r²SCAN predicts that a (320)-oriented Ba$_9$Sn$_4$O$_{17}$ surface (space group #82) has a surface formation energy of 0.98 J/m².
r²SCAN predicts that CaAcRu$_2$Ge$_2$ (space group #51) (spin-unpolarized) has a volume of 22.5 Å^3/atom.
r²SCAN gives a (301)-oriented BiMn$_7$O$_{12}$ surface (space group #12) a surface formation energy of 1.08 J/m².
the study of doping limits (r2SCAN+rVV10, against HSE06's band edges) gives LiAl$_2$SbTe$_2$ (space group #119) a p-type pinning energy relative to the VBM of 0.44 eV, an n-type pinning energy below the CBM of 0.21 eV and a lower of the n-type and p-type doping limits of 0.21 eV.